Calculated properties

(0 1 0) WMoC surface (P21212), film 10.5 angstroms in thickness
functional: GGA-PBE
near-Fermi-level density of states (DOS, window half-width ≈ 0.2 eV): 0.703 states/eV per atom

TiSn2Se6 (R-3), atomically thin sheet, 2L
functional: LDA
remark: doubtful
near-Fermi-level density of states (DOS, window half-width ≈ 0.2 eV): 0.321 states/eV per atom

PdTiMoSe6 (Cm), atomically thin sheet, 1-layer
functional: r2SCAN+rVV10
remark: doubtful
near-Fermi-level density of states (DOS, window half-width ≈ 0.2 eV): 0.174 states/eV per atom

(11-20) CrN surface (P-6m2), film 5.4 angstroms in thickness
functional: GGA-PBE
near-Fermi-level density of states (DOS, window half-width ≈ 0.2 eV): 0.842 states/eV per atom

(1 1 0) TiGeSi surface (Fdd2), film 8.5 angstroms in thickness
functional: GGA-PBEsol
near-Fermi-level density of states (DOS, window half-width ≈ 0.2 eV): 0.513 states/eV per atom

Ti2CuAl (Pmmm)
functional: r²SCAN
near-Fermi-level density of states (DOS, window half-width ≈ 0.2 eV): 0.874 states/eV per atom
average band velocity magnitude at E_F: 3.295 10⁵ m/s

LaRu2P2 (I4/mmm), (101) surface, 11.3 Å film
functional: LDA
near-Fermi-level density of states (DOS, window half-width ≈ 0.2 eV): 0.715 states/eV per atom

(0 1 0) β-ZrSi surface, film 19.9 angstroms in thickness
functional: PBE+SOC
near-Fermi-level density of states (DOS, window half-width ≈ 0.2 eV): 0.580 states/eV per atom

Au4Cu (C2/m)
functional: LDA
near-Fermi-level density of states (DOS, window half-width ≈ 0.2 eV): 0.289 states/eV per atom

CaSi2, slab cut parallel to the (11-20) plane, with a thickness of about 8 Å
functional: r²SCAN
near-Fermi-level density of states (DOS, window half-width ≈ 0.2 eV): 0.301 states/eV per atom

(0 1 0) Ti3Cr3S surface (Cm), film 7.6 angstroms in thickness
functional: LDA
remark: doubtful
near-Fermi-level density of states (DOS, window half-width ≈ 0.2 eV): 1.197 states/eV per atom

D019 MoCo3
functional: GGA-PBEsol
near-Fermi-level density of states (DOS, window half-width ≈ 0.2 eV): 0.791 states/eV per atom
spin polarisation of the electronic states near the Fermi level: -9.82 %
maximum local spin moment: 0.364 μB

NiH (Fm-3m), (001) surface, 7.4 Å film
functional: GGA-PBE
remark: doubtful
near-Fermi-level density of states (DOS, window half-width ≈ 0.2 eV): 0.536 states/eV per atom

(1 1 0) bcc W surface, film 6.8 angstroms in thickness
functional: LDA
near-Fermi-level density of states (DOS, window half-width ≈ 0.2 eV): 0.937 states/eV per atom

HfZrN2 (P-6m2), (11-20) surface, 9.4 Å film
functional: GGA-PBE
near-Fermi-level density of states (DOS, window half-width ≈ 0.2 eV): 0.504 states/eV per atom

TiVSi4 (Amm2), (010) surface, 3.5 Å film
functional: GGA-PBE
near-Fermi-level density of states (DOS, window half-width ≈ 0.2 eV): 1.216 states/eV per atom